Simulation summary

With HISS, we obtain for N on O's site with added F near the interface of amorphous SiO2 on amorphous InGaZnO4 (model 2) (1.5 Å into the amorphous InGaZnO4 from interface 1) (remark: one site in one model; the glass itself may hold the carrier; includes a wider rearrangement of the stack; the same calculation in HSE06 missed its lab check) a 0/-1 trap level above the valence band edge of amorphous InGaZnO4 of 3.09 eV.